Calculated properties

## interstitial oxygen near the interface of SiO2 with Si0.5Ge0.5(001) pseudomorphically strained to Si, on the a-SiO2 side, 0.3 Å from interface 1, bonds to Si: 2 at charge 0, 2 at charge -2
HSE06 results
remark: one site in one model; a metastable level; its rebonding leaves an atom further out short of a bond; this method missed its lab check
transition level above valence band of Si0.5Ge0.5 (-1/-2): 0.63 eV
transition level below conduction band of Si0.5Ge0.5 (-1/-2): 0.11 eV
transition level above valence band of amorphous SiO2 (-1/-2): 4.64 eV
transition level below conduction band of amorphous SiO2 (-1/-2): 2.83 eV